DFT results

missing O atom with 2 H atoms added, near the boundary of monoclinic HfO2(001) on amorphous SiO2, 1.5 Å into the monoclinic HfO2 from interface 1; r2SCAN meta-GGA (remark: one site in one model; not checked against measurements); binding energy (positive if bound) relative to 2 separate atoms of interstitial H 4.7 Å into the monoclinic HfO2 (Fermi level at mid-gap of monoclinic HfO2): 2.45 eV; binding energy (positive if bound) relative to 2 separate atoms of interstitial H 4.7 Å into the monoclinic HfO2 (Fermi level at the CBM of monoclinic HfO2): 1.84 eV